Calculated properties

[hybrid DFT (HSE06)] Os3As2S4 (P21/c): theoretical lowest direct bandgap = 0.73 eV, theoretical band gap with SOC = 0.54 eV
[DFT (r2SCAN)] Eu4ZrN4 (C2/m): cell volume per atom = 17.3 Å3/atom
[HSEsol] Cs12Ag6Bi5AuCl36 (C2/m): cell volume per atom = 30.4 Å3/atom
[DFT (r2SCAN)] NiCuZnAl (F-43m), (110) slab (remark: on (110), nearest to Ni): kinetic barrier to dissociative adsorption of H2 gas with the r2SCAN meta-GGA = 0.15 eV
[derived from HSE06, and from the study of doping limits (r²SCAN, against HSE06's band edges)] Mg3Al6Si2C8 (P21/c): Fermi energy range ΔEF between the two doping limits = 0.14 eV
[hybrid DFT (HSE06)] Ge2As2S5 (P-3m1): theoretical lowest direct bandgap = 0.89 eV
[DFT (PBEsol)] LiSr3VO6 (R-3c): magnetic moment per atom = 0.00 μB/atom
[DFT (r2SCAN)] NiBeZn (I4mm): magnetic moment per atom = 0.00 μB/atom
[DFT (r2SCAN)] Ti3Mo2Tc2 (R-3m): bulk modulus = 210 GPa
[r²SCAN+D4] TaNb8C3P5SBr (P3m1): heat of formation = -1.00 eV per atom
[hybrid DFT (HSE06)] Cu3VSe4 (P-43m): theoretical lowest direct bandgap = 2.01 eV, theoretical band gap with SOC = 1.69 eV
[DFT (r2SCAN)] CsYSc2Te4 (R3m): magnetic moment per atom = 0.00 μB/atom
[DFT (r2SCAN)] Y2ThNi9 (R-3m) (remark: the magnetic order is undecided): magnetic moment per atom = 0.08 μB/atom
[DFT (r2SCAN)] Ta2NbO7F (Cm): theoretical energy gap = 2.13 eV
[DFT (r2SCAN)] Y3Hf2N5 (C2/m): heat of formation = -1.97 eV per atom
[r²SCAN+rVV10] TlInCl2 (P213), (210) slab: surface energy = 0.25 J m-2